Computed values

## a-HfO2 (6.7 OH/nm²), reaction [C4H9S]* + HfCp2Cl2 → Cl* + [C4H9S]Hf(C5H5)2Cl (HfCp2Cl2 = dichlorobis(cyclopentadienyl)hafnium) at a full inhibitor layer of butanethiol (bound by BuSH + OH* → C4H9S* + H2O; 3.3 per nm²), in-plane cell area 1.19 nm²
ωB97M-V//r²SCAN+rVV10 results
remark: not checked against measurements; one patch of a glass that a learned potential made
reaction energy (from the separated reactants to the adsorbed products): -0.55 eV

## H at the Σ5 (210)[001] symmetric tilt grain boundary in fcc Ir, interstitial, 3.03 solute atoms per nm²
r²SCAN + Landauer transport results
remark: this method missed its lab check on pure metals' clean boundaries
specific resistance added to the clean boundary's: -0.015 fΩ m²
specific resistance: 0.443 fΩ m²
mean electron reflection probability: 47.6 %
Landauer conductance per area: 1.075 ×10¹⁵ S/m²

## α-PbO2-type TiO2 with 2 Al for Ti and 1 O vacancy in 16 formula units, one quasi-random cell, stress-free
HSE06 on r²SCAN+rVV10 geometries results
remark: the same calculation in r2SCAN+rVV10 missed its lab check; these methods wrongly put other TiO2 phases below rutile; the α-PbO2-type cell's phonons weren't tested
energy relative to the rutile phase: 36.1 meV per formula unit

## (0001)-oriented β-Si3N4 covered by NH2 and NH species at respective areal densities of 6.0 and 6.0 per nm², etch step (*N)2(*NH)Si(OH) + HCOOH(g) → (*N)(*NH)Si(OCHO)(OH) + *NH (HCOOH breaking the Si-N back bond (to *N)), A_cell = 1.50 nm²
r²SCAN+rVV10 results
remark: this method missed its lab check on barriers; a higher saddle may lie on the way
activation barrier (from the adsorbed state): 1.83 eV
transition-state energy (relative to the separated reactants): 1.08 eV
reverse barrier (from an intermediate): 0.15 eV
overall barrier (largest rise from any state to a later one): 1.83 eV